N4O9 (Amm2), element: O / r2SCAN, initial state alone / mean initial-state O 1s core-level binding energy 530.38 eV / site-to-site spread (max − min) of O 1s binding energies in the initial-state approximation 5.23 eV
LiTlO2 (R-3m, #166) / r²SCAN / mass per unit volume 8.49 g/cm^3 / energy relative to the most stable decomposition products 38 meV per atom / atomisation energy per atom 3.57 eV atom⁻¹
Ti2Mo3Si3 (Fmm2, #42) / r2SCAN+rVV10 / V/N 14.4 Å^3/atom
RbBa4Sb3O (I4/mcm, #140) / DD-r2SCANH with spin-orbit coupling / calculated bandgap energy 1.83 eV